Simulation summary

At the PET-OMat-S (machine-learned potential) level, Mn3AgAl4 in Pmmm, #47 shows a frequency of the lowest Γ-point optical mode (negative values denote imaginary frequencies) of -81.16 1/cm. At the r2SCAN+D3(BJ) level, C38H40Cl6N6O2S2 in P-1, #2 (at 1 GPa) shows a frequency of the lowest Γ-point optical mode (negative values denote imaginary frequencies) of 34.71 1/cm. According to SevenNet-l3i5 (machine-learned potential), BaPbSc4O8 in Pm, #6 has a frequency of the lowest Γ-point optical mode (negative values denote imaginary frequencies) of 49.14 1/cm. According to MACE-MPA-0+D3(BJ) (machine-learned potential), ordered Sr0.25Ba0.75TiO3 in Amm2, #38 has a frequency of the lowest Γ-point optical mode (negative values denote imaginary frequencies) of -117.6 1/cm. At the PET-OMat-S (machine-learned potential) level, PbSi7C2 in Cm shows a frequency of the lowest Γ-point optical mode (negative values denote imaginary frequencies) of 86.62 1/cm. According to SevenNet-0 (machine-learned potential), ordered Ba0.5Sr0.5Si2 in P2/m, #10 has a frequency of the lowest Γ-point optical mode (negative values denote imaginary frequencies) of 61.04 1/cm. According to SevenNet-0 (machine-learned potential), TiWO5 in C2/c, #15 has a frequency of the lowest Γ-point optical mode (negative values denote imaginary frequencies) of -49.11 1/cm. At the PET-OMat-S (machine-learned potential) level, Co2Pd3Mn4 in C2/m, #12 shows a frequency of the lowest Γ-point optical mode (negative values denote imaginary frequencies) of 97.20 1/cm. At the MACE-MPA-0 (machine-learned potential) level, SnSiMn6Ge4 in P6/mmm shows a frequency of the lowest Γ-point optical mode (negative values denote imaginary frequencies) of 51.06 1/cm. At the PET-OMat-S (machine-learned potential) level, PdAu6In in I4/mmm, #139 shows a frequency of the lowest Γ-point optical mode (negative values denote imaginary frequencies) of 42.48 1/cm. At the PET-OMAD-S (machine-learned potential) level, Au2HgSnSSe3 in Cm, #8 shows a frequency of the lowest Γ-point optical mode (negative values denote imaginary frequencies) of 28.00 1/cm. According to DFT-PBEsol, Cs2YBiS4 in P2/m, #10 has a frequency of the lowest Γ-point optical mode (negative values denote imaginary frequencies) of 44.53 1/cm, an ε_∞ (isotropic average) of 6.344 and a long-wavelength index of refraction (isotropic average) of 2.519. According to PET-OMat-S (machine-learned potential), MgBeSe2 in I-42d has a frequency of the lowest Γ-point optical mode (negative values denote imaginary frequencies) of 94.13 1/cm. At the SevenNet-0 (machine-learned potential) level, CaCu2Sn2 in P4/nmm, #129 shows a frequency of the lowest Γ-point optical mode (negative values denote imaginary frequencies) of -46.19 1/cm. According to DFT (r2SCAN), TlUF6 in R-3, #148 (remark: doubtful) has a frequency of the lowest Γ-point optical mode (negative values denote imaginary frequencies) of 43.35 1/cm. According to DFT-PBEsol, RuNi2Cu2Al5 in P4mm, #99 has a frequency of the lowest Γ-point optical mode (negative values denote imaginary frequencies) of 86.58 1/cm.